With harmonic transition-state theory on RPBE//rev-vdW-DF2, we obtain for the reaction of adsorbed Al(C2H5)3Cl with adsorbed TiCl3 to give adsorbed Al(C2H5)2Cl and adsorbed Ti(C2H5)Cl3 on Al-terminated γ-TiAl(110) (remark: the barrier may be too low, as DFT didn't follow the whole path) a log10 of the site-normalized backward rate constant in s⁻¹ at unit coverages, 300 °C of 5.2.

With ωB97M-V//ωB97X-D3(BJ), we obtain for gaseous GaH2(NiPr2) (name: (diisopropylamido)dihydridogallium) (remark: the ion is at best metastable) a gallium 4p content of the orbital containing the added electron in the relaxed negative ion of 62 %, a gallium 4s content of the orbital containing the added electron in the relaxed negative ion of 13 %, a nitrogen 2p content of the orbital containing the added electron in the relaxed negative ion of 10 %, a hydrogen 1s content of the orbital containing the added electron in the relaxed negative ion of 9 % and a root-mean-square orbital radius r_rms of the excess electron (relaxed anion) of 2.2 angstrom.

With PBE0-D3(BJ)/SMD//B3LYP-D4, we obtain for the aqueous-phase reaction of GeH3-OH with F⁻ that breaks the Ge–O bond (3 additional explicit water molecules, 1 M etchant, associative mechanism) (remark: this method missed its lab check; rough, as its top isn't a saddle) an activation free energy at 25 °C (largest rise from the reactants or any earlier minimum) of 82.4 kJ/mol and a decadic logarithm of the Eyring–Polanyi rate per bond in s⁻¹ at 25 °C with etchant at 1 mol dm⁻³ of -1.6.

Calculations on an O atom (neighbours Zn at 1.89 Å (which has 4 O), Ga at 1.89 Å (5 O), In at 2.20 Å (6 O), In at 2.49 Å (5 O); 3.98 Å from the defect) at an O vacancy holding one H (charge +1; as H on metal; the missing O was bonded to 3 In and 1 Zn; nearest metals Zn at 2.1 Å, In at 2.1 Å, In at 2.6 Å, In at 2.8 Å and Ga at 3.0 Å) in amorphous-phase InGaZnO4 with HSE06 ΔSCF on r2SCAN geometries (remark: not checked against measurements; a learned potential made the glass; the structure isn't a minimum in HSE06; without the cell's charged background, about 0.2 eV higher per unit of positive charge) yield an O 1s core-level binding energy shift relative to the O average in the defect-free film of -0.20 eV.